Task: estimate the Stillinger-Weber (force field) result for Cd$_{4}$Zn$_{2}$S$_{3}$Se$_{3}$ (P3m1).
Answer: bulk modulus K 64 GPa

Q: What does MACE-MPA-0+D3(BJ) (machine-learned potential) give for ScSi$_{2}$TaO$_{8}$ (I$\bar{4}$m2)?
A: The bulk modulus K is 215 GPa.

Task: estimate the PET-OMat-S (machine-learned potential) result for Mg6As3Bi (R-3m).
Answer: bulk modulus K 42 GPa

Task: estimate the r2SCAN result for Cd2GaTaBi4 (Pmm2).
Answer: bulk modulus K 40 GPa